First-principles data

Q: What does r2SCAN give for the P_Te defect (site 1 of 4) in rhombohedral Cd₄STe₄Zn (R3m) (1 out of 16)?
A: The cell length a is 4.432 Å, the unit-cell parameter c is 54.95 Å, the average distance from the dopant site to its 4 nearest neighbors is 2.497 Å and the ΔV_atom/V_atom is -2.009 %.

Task: estimate the PBEsol result for a thin (101)-oriented layer of Ga₂Ni₂Sr (thickness ≈ 12 Å, indices referred to the ordered cell, In substituted for the outermost Ga).
Answer: computed bandgap 0.00 eV

Task: estimate the r2SCAN result for hexagonal Ge₂Ni₃Sr(101̄0) surface (P6₃/mmc) (3.5-Å-thick slab).
Answer: density of states N(E) averaged over approximately E_F ± 0.2 eV 0.967 states/eV per atom

Task: estimate the rev-vdW-DF2 result for the Si_Pd× defect (3-fold site) in monoclinic Pd₂PtRu₃Si₃ (Pm) (36-atom cell, chemical potentials of the pure elements) (remark: doubtful: it includes the strain energy of another functional's geometry).
Answer: E_f 0.00 eV